## Pt2GeSi (Pmn21), (100) surface, 3.6 Å film
PBE results
remark: doubtful
work function: 4.89 eV

## tetragonal ZrSeF<sub>2</sub> (P4/mmm, no. 123), point defect Nb<sub>Zr</sub>, 1 of 8 replaced
r²SCAN results
net spin moment of the cell: 1 μB
largest spin moment on one atom: 0.607 μB

## GaB2N3 (Imm2), (100) surface, 5.4 Å film
HSE06@PBE results
computed smallest direct gap: 3.984 eV

## Te (Pm-3m), (001) surface, 9.6 Å film
PET-OMAD-S (machine-learned potential) results
surface energy: 0.09 J/m2

## monoclinic BiSbSeTe<sub>2</sub> (C2/m, no. 12), atomically thin sheet, 2L
PBE+D3(BJ) results
mean distance to the nearest neighbour: 2.988 Å
height between the outermost atoms: 17.08 Å
mean spacing of the layers: 9.918 Å

## Sb<sub>4</sub>S<sub>3</sub>Te<sub>3</sub>, point defect Cl<sub>S</sub> (5-fold site) in a sheet, 1 of 6 replaced
PBE results
remark: doubtful
net spin moment of the cell: 0.313 μB
largest spin moment on one atom: 0.019 μB

## trigonal WSnS<sub>2</sub>Se<sub>2</sub> (P3m1, no. 156), point defect Vac<sub>S</sub><sup>×</sup> (next to 3 W), periodic cell with 24 atoms
rev-vdW-DF2 results
density of states within about 0.4 eV of the Fermi level: 0.360 states/eV per atom

## (10-10) 2H-GaP surface, d<sub>slab</sub> = 13.5 Å
PBE results
electron affinity: 3.85 eV
experiment: GaP (cubic, F-43m): electron affinity = 4 eV